Crystal	Method	Remark	Static dielectric constant
amorphous Sb20Ge17Te36S27	r2SCAN	a learned potential made the glass	24.1